At the r2SCAN+rVV10 level, the ZnRh2O4(100)/CuGaO2(01-12) interface shows a work of separation of 1.36 J/m², a shortest distance across of 1.93 Å and an interface dipole of 0.591 eV.